Compound & Space group & System & Functional & Remark & Result \\
\hline
CuAlNCl & P3m1 & - & PBE & doubtful & orientationally averaged effective hole mass (harmonic average) 3.836 m_0 \\
Cs$_{2}$BrCl & P4/mmm, No. 123 & - & PBE & - & orientationally averaged effective hole mass (harmonic average) 1.017 m_0 \\
Na3LiAgCl3Br2 & Imm2 & - & PBEsol & doubtful & orientationally averaged effective hole mass (harmonic average) 1.543 m_0 \\
Al$_{2}$TaNbO$_{8}$ & Cm, No. 8 & - & PBE & doubtful & orientationally averaged effective hole mass (harmonic average) 1.372 m_0 \\
BaSrTi$_{2}$O$_{6}$ & Fm$\bar{3}$m, No. 225 & - & PBE & doubtful & orientationally averaged effective hole mass (harmonic average) 1.142 m_0 \\
In$_{2}$SeS & P$\bar{3}$m1, No. 164 & - & LDA (VWN) & - & orientationally averaged effective hole mass (harmonic average) 0.118 m_0 \\
Zn$_{2}$SiGeN$_{4}$ & Pc, No. 7 & - & PBEsol & - & orientationally averaged effective hole mass (harmonic average) 1.036 m_0 \\
Cr$_{2}$I$_{3}$Br$_{3}$ & - & two-dimensional structure & MS2 & - & orientationally averaged effective hole mass (harmonic average) 1.012 m_0; largest single-site spin moment (m$_{max}$) 2.770 μ_B \\
AlIn2Ga5As8 & I-4m2 & - & PBEsol & doubtful: the gap is so narrow that the bands may be inverted & orientationally averaged effective hole mass (harmonic average) 0.050 m_0 \\
Sn$_{2}$SSe$_{3}$ & Cm, No. 8 & two-dimensional structure, 1-layer slab & TPSS & - & orientationally averaged effective hole mass (harmonic average) 0.401 m_0 \\
beta-GaS & P6$_{3}$/mmc, No. 194 & - & vdW-DF2 & - & orientationally averaged effective hole mass (harmonic average) 0.300 m_0 \\
InS & P6$_{3}$/mmc, No. 194 & - & PBE+D3(BJ) & - & orientationally averaged effective hole mass (harmonic average) 0.260 m_0 \\
Li$_{4}$Si$_{3}$GeO$_{10}$ & P1, No. 1 & - & LDA & doubtful & orientationally averaged effective hole mass (harmonic average) 3.617 m_0 \\
Cs2CaHgF6 & Fm-3m & - & PW91 & - & orientationally averaged effective hole mass (harmonic average) 1.642 m_0; Voigt–Reuss–Hill shear modulus 22.11 GPa; VRH-averaged elastic modulus E 58.17 GPa; maximum zone-centre vibrational frequency of the computational cell 446.9 cm⁻¹; mixing energy relative to CsHgF$_{3}$ and CsCaF$_{3}$ in the Pm$\bar{3}$m structure -1.382 meV/atom \\
In4Te2SeS & Cm & - & r²SCAN+D3(BJ) & - & orientationally averaged effective hole mass (harmonic average) 0.207 m_0 \\
PtS$_{2}$ & P$\bar{3}$m1, No. 164 & two-dimensional structure, 2 monolayers & LDA & - & orientationally averaged effective hole mass (harmonic average) 0.524 m_0 \\